[RPBE on r2SCAN geometries] reconstructed bare monoclinic HfO2(001) with O then replaced by 2 F at 8.5 per nm², recoil ejection of HfF from the surface, HfF pushed outward along the surface normal as a whole, 1 Hf-O and 5 Hf-F bonds to the substrate, Hf 1.57 Å under the highest atom, 1.06 nm² surface cell, 0 K (remark: not checked against measurements): energy required to fully detach neutral HfF without re-optimisation of either fragment = 18.54 eV